DFT results

Q: What does PET-OMat-S+D3(BJ) (machine-learned potential) give for In2SeS in P-6m2 (+1.5% biaxial strain in the (0001) plane)?
A: The average volume per atom is 28.4 A^3/atom.